Simulation summary

[SCAN] YLaMgO4 (I4mm, No. 107): conduction-band effective mass = 0.54 m₀
[PBE+D3(BJ)] Si3GeN4SeO (P1, No. 1), ε_biax = -0.75% in the (100) plane: conduction-band effective mass = 0.69 m₀
[DFT (PBE)] SnPb3Te4 (P4/mmm, No. 123), ε_biax = -1.2% in the (001) plane: conduction-band effective mass = 0.13 m₀
[DFT (PBEsol)] ZrSi3O8 (C2, No. 5): conduction-band effective mass = 0.68 m₀
[PBEsol+D3] ordered GaTe0.5Se0.5 (P3m1, No. 156) (remark: doubtful: the gap is so narrow that the bands may be inverted): conduction-band effective mass = 0.07 m₀
[PBE+U] MnCdSeTe (R3m, No. 160), +2% strain along [0001], no Poisson relaxation (remark: not the ground state): conduction-band effective mass = 0.08 m₀
[GLLB-SC] ordered In0.5Al0.5P (P3m1, No. 156), +3% uniaxial deformation along [1-100]: conduction-band effective mass = 0.42 m₀
[revTPSS] ordered In0.5Ga0.25Al0.25P (I-4, No. 82), ε_biax = +2% in the (100) plane: conduction-band effective mass = 0.11 m₀
[SCAN] ordered Ge0.25Si0.75O2 (C2, No. 5), ε_biax = -2.4% in the (001) plane: conduction-band effective mass = 0.58 m₀
[r2SCAN meta-GGA] K3ClI2 (P-3m1, No. 164): conduction-band effective mass = 0.38 m₀
[rev-vdW-DF2] SnO (Cmc21), at 4 GPa: conduction-band effective mass = 0.23 m₀
[DFT (PBEsol)] ordered In0.5GaAl0.5O3 (R3, No. 146), ε_biax = -3% in the (0001) plane: conduction-band effective mass = 0.26 m₀